First-principles data

Li2Ag5Cd5 in C2/m by r²SCAN -> shear modulus of elasticity 23 GPa, modulus of elasticity 63 GPa